First-principles data

According to DFT-LDA, a rutile cell of 8 TiO$_2$ formula units in which 1 Al and 1 P occupy Ti sites (most stable of the configurations considered, sp. gr. P1, a ≤ b (ideal rutile axes), single domain at 0 K, cell fixed at its stress-free shape and volume) (remark: the same calculation in r2SCAN+rVV10 missed its lab check; the cell is polar, so this may be a frozen ferroelectric's response; undoped rutile TiO2 comes out much too soft) has an ε$_r$ along c between E = −1 and +1 MV/cm of 50.6, an electric polarisation induced by a 1 MV/cm field in the less polarisable sense of the c axis of 4.23 μC cm⁻², an energy storage density at 1 MV/cm in the stiffer direction along the c axis of 2.10 J/cm³, a field-induced polarisation along c at 1 MV/cm, softer sense of 4.55 μC cm⁻² and an ESD at 1 MV/cm (along c, softer polarity) of 2.30 J/cm³. According to r²SCAN+rVV10, the reaction MoO2Cl2 → MoOCl2(H)* + O* (in which the surface's Si-Si bond parts, with what it took from the surface in brackets) on Si(100)-(2×1), with one OH and one H on each dimer, and every OH on the same side of the row (1.18 nm² cell) has an O–Si separation at the saddle point for the bond that forms of 1.74 Å, a Si-Si distance at the transition state, for a bond that the reaction breaks of 2.61 Å and a minimum possible magnitude of the transition state's imaginary frequency of 83 cm⁻¹. According to optB88-vdW//rev-vdW-DF2, the elementary step CO$_2$* → CO* + O* on O-covered Rh(111) with 6.0 preadsorbed O atoms per nm² (simulation cell of 1.01 nm² in the surface plane) (remark: the same calculation in rev-vdW-DF2 missed its lab check on clean surfaces' barriers; the barrier may be too high, as the path starts above the reactants' lowest state) has a forward activation barrier from the adsorbed reactant of 1.39 eV, a reverse activation energy relative to the separately adsorbed products of 1.41 eV, a transition-state energy referenced to the vapor-phase reactant of 1.04 eV and a change in transition-state energy from the clean surface, with both energies relative to the gas of 0.74 eV. According to rev-vdW-DF2, SiH$_3$OC(CH$_3$)(CHC(CH$_3$)(O)) on CoSi$_2$(111) terminated by silicon (remark: a lower, chelated state may have been missed) has a change in zero-point energy upon adsorption of -0.01 eV, a sum of net atomic Bader charges over the adsorbate of -1.30 e, a ΔΦ (after minus before adsorption) at one adsorbate per 1.12 nm² of -0.61 eV and a highest adsorbate normal-mode frequency (harmonic approximation) of 3045 cm⁻¹. At the ωB97M-V//ωB97X-D3(BJ) level, the gas-phase dissociation Ru(allyl)(CO)2⁻ → Ru(allyl)(CO)⁻ + CO (remark: not checked against measurements; a ground state's spin is unsure) shows an E$_{diss}$ at 0 K of 2.62 eV. According to HISS, interstitial O in amorphous In-Ga-Zn oxide (In:Ga:Zn = 2:1:2) (at a site where it rests at charge 0 as a peroxide ion, with O bonded to Ga at 2.12 Å, In at 2.23 Å, and O bonded to Ga at 1.94 Å, Zn at 1.97 Å, Fermi level at the conduction band minimum, against ½O2) (remark: a learned potential made the glass; not checked against measurements, and a related check on crystals missed; a single hole may be bound too weakly; one site in one model) has a formation energy at charge -1 of 0.46 eV. At the HSE06 on r²SCAN+rVV10 geometries level, HfO$_2$ with the tetragonal P42/nmc structure (coherent with the (111) plane of the polar phase at -3% biaxial strain, in its own most stable orientation) (remark: not checked against measurements; the tetragonal cell is distorted, and is tetragonal only on average) shows a calculated band gap of 6.62 eV. According to transition-state theory on optB88-vdW//r²SCAN+rVV10, the reaction Mo(PhEt)2 → Mo(PhEt)* + PhEt* (Mo(PhEt)2 = bis(ethylbenzene)molybdenum) at a full inhibitor layer of pyridine (bound by pyridine → C5H4N* + ½ H2; 4.6 per nm²), less one molecule per cell, on bare Mo(110) (1.54 nm² cell, gas at 10 Pa) (remark: not checked against measurements; a structure isn't fully relaxed; from a constrained structure, not a true saddle; the final products' energy is unknown; with estimated vibrations) has a log10(r$_{net}$ / s⁻¹) per site at 150 °C, competing reactions neglected of -55.2, a log10(r$_{net}$ / s⁻¹) per site at 250 °C, competing reactions neglected of -44.9 and a log10(r$_{net}$ / s⁻¹) per site at 350 °C, competing reactions neglected of -37.8. According to a collision-limit estimate on PBE0-D3(BJ), the gas-phase reaction InHCl2 → InCl2 + H (remark: not checked against measurements) has a log₁₀ of the upper-bound high-pressure-limit rate coefficient in s⁻¹ at 200 °C of -13.2, a log₁₀ of the upper-bound high-pressure-limit rate coefficient in s⁻¹ at 300 °C of -8.0 and a log₁₀ of the upper-bound high-pressure-limit rate coefficient in s⁻¹ at 400 °C of -4.4. At the DD-PBE0 level, interstitial O in amorphous In2O3 (at a site where it rests at charge 0 as a peroxide ion, with O bonded to In at 2.13 Å, In at 2.21 Å, and O bonded to In at 2.18 Å, In at 2.28 Å, Fermi level at the conduction band minimum, against ½O2) (remark: a learned potential made the glass; not checked against measurements, and a related check on crystals missed; one site in one model) shows a formation energy at charge 0 of 0.64 eV and a formation energy at charge -2 of -0.52 eV. According to harmonic transition-state theory on optB88-vdW//rev-vdW-DF2, the Ir(111) surface reaction C4(star, ad) → CCC(ad) + C(ad) (star-C4: three bare carbon atoms around a fourth) (remark: the same calculation in rev-vdW-DF2 missed its lab check on barriers) has a log10 of the forward rate constant in s⁻¹ at 200 °C of 6.1, a log10 of the forward rate constant in s⁻¹ at 300 °C of 7.4, a log10 of the forward rate constant in s⁻¹ at 400 °C of 8.3 and a log10 of the reverse rate constant in s⁻¹ at 300 °C, per site at unit coverages of 3.8. At the ωB97M-V//PBE0-D3(BJ) level, the gas-phase reaction Al(iPr-amd)Cl2 → Al(iPr-amd)Cl + Cl (iPr-amd: N,N'-diisopropylacetamidinate) (remark: not checked against measurements) shows a ΔH$_{rxn}$ at 298 K of 535.4 kJ mol⁻¹. According to rev-vdW-DF2//r²SCAN+rVV10, the reaction Mo(CO)6 → Mo(CO)6* (between the inhibitors) at a full inhibitor layer of bis(dimethylamino)dimethylsilane (bound by SiMe2(NMe2)2 → SiC4H12N* + C2H6N*; 1.3 per nm²) on bare W(110) surface (lateral cell area: 1.48 nm²) (remark: not checked against measurements; the inhibitors move aside, over an unknown barrier) has a reaction energy from the separated reactants to the adsorbed products of -2.64 eV. At the PBE0-D3(BJ)//ωB97X-D3(BJ) level, the gas-phase dissociative electron attachment e⁻ + InMe(NH2)2 → In(NH2)2⁻ + CH3 (remark: not checked against measurements) shows a thermochemical reaction threshold ΔE(0 K) of 0.92 eV. According to rev-vdW-DF2, Ti(CH3CH(CH3)O)3 adsorbed on Si-terminated C54-TiSi2(111) has a sum of net atomic Bader charges over the adsorbate of -0.05 e, a ΔΦ (after minus before adsorption) at one adsorbate per 1.82 nm² of -0.83 eV and a highest adsorbate normal-mode frequency (harmonic approximation) of 3024 cm⁻¹. According to PBEsol on rescaled r²SCAN geometries, a suspended (100)-oriented film, 0.23 nm in thickness, of cubic ZrN [#225] (1-atomic-layer slab, [001] transport direction, 300 K) (remark: not checked against measurements; a slightly lower magnetic state may exist) has a ballistic-limit G/W (chemical potential shift Δμ = -0.2 eV) of 3.43 G₀/nm, a ballistic-limit G/W (chemical potential shift Δμ = -0.1 eV) of 4.04 G₀/nm, a ballistic-limit G/W (chemical potential shift Δμ = +0.1 eV) of 4.96 G₀/nm and a ballistic-limit G/W (chemical potential shift Δμ = +0.2 eV) of 5.36 G₀/nm. According to rev-vdW-DF2//r²SCAN+rVV10, the reaction H(g) → H(surface) on H/Ru(0001) with 15.9 H atoms nm⁻² adsorbed on the originally clean surface (lateral cell area of 0.76 nm²) (remark: r2SCAN+rVV10 missed its lab check) has an average ΔE of reaction over the coverage range from zero to the present coverage of -2.98 eV. According to rev-vdW-DF2, single Sn atom on freestanding 1H-NbS$_2$ monolayer with one S vacancy in the top S layer (as adsorbed, bottom-side approach) has an electrons lost by Sn according to Bader charge analysis of 0.99 e, a site-projected moment of Sn (Hirshfeld scheme) of 0.00 Bohr magnetons, a total magnetic moment of 0 Bohr magnetons, a shortest Sn-S distance of 2.60 Å and a shortest Sn-Nb distance of 3.21 Å. At the hybrid DFT (HSE06) level, interstitial Si (Si$_{i}$) in α-quartz SiO$_2$ [#154] (net magnetization 0 μB (q = +2), 1 μB (q = +1), metastable geometry for q = +2) (remark: such energies were too low in their lab check) shows a vertical photoluminescence energy for electron capture at charge +2 of 1.63 eV, an E$_{opt}$ (vertical), electron photoionization to the conduction band from charge +1 of 6.51 eV, a vertical emission energy for radiative hole capture at charge state +1 of 1.31 eV and a vertical hole photoionization energy of the defect in charge state +2 of 6.19 eV. According to r²SCAN ΔSCF on r²SCAN+rVV10 geometries, an N atom (bonded to 2 C and Zr) of intact adsorbed Zr(NEtMe)4 on bare α-Al2O3(0001) (coverage 0.73 per nm²) (remark: its lab check passed, but had no case like this) has a N 1s core ionization energy (relative to the vacuum level of the surface with no adsorbate, calibrated using one experimental peak) of 402.68 eV. According to RPBE on r²SCAN+rVV10 geometries, one Na atom on free-standing monolayer 1H-MoS2 with one S vacancy in the upper face, at 2% biaxial tension (remark: the same calculation in r2SCAN+rVV10 missed its lab check) has an adsorption energy at the most stable site, relative to the isolated atom (positive = bound) of 2.06 eV, an energy at the top of the pass-through barrier, relative to the atom far from the sheet of 4.32 eV, a lowest-energy-site energy with respect to an adatom on the pristine monolayer of -0.88 eV and an energy at the top of the pass-through path measured from the adatom state on the pristine monolayer of 5.51 eV. According to DFT (r2SCAN), low-density amorphous InGaZnO$_4$ (4.75 g/cm³) with an O vacancy (Δμ = 0 relative to ½O$_2$, E$_F$ = CBM, sample 4 with 168 atoms) (remark: a learned potential made the glass; not checked against measurements; corrected for the glass's own relaxation) has a ΔE$_f$ of the most stable configuration among the sites, q = 0 of 2.58 eV. According to PBE0-D3(BJ)//ωB97X-D3(BJ), gaseous Ta(O)H2⁻ (singlet, anion of: dihydridooxotantalum) (remark: a ground state's spin is unsure) has an electronic energy of the triplet state with respect to the singlet state of -0.08 eV. According to transition-state theory on ωB97M-V//PBE0-D3(BJ), the gas-phase reaction Ca(Me-amd)2 + H2O → Ca(OH)(Me-amd) + HMe-amd (Me-amd: N,N'-dimethylacetamidinato) (remark: not checked against measurements; the saddle lies below the separated products; the reactants first form a complex; the barrier from the reactants' complex may be much higher) has a log10 of the pseudo-first-order rate constant in s⁻¹ at 100 Pa of co-reactant and 200 °C of 5.2, a log10 of the pseudo-first-order rate constant in s⁻¹ at 100 Pa of co-reactant and 300 °C of 5.9 and a log10 of the pseudo-first-order rate constant in s⁻¹ at 100 Pa of co-reactant and 400 °C of 6.4.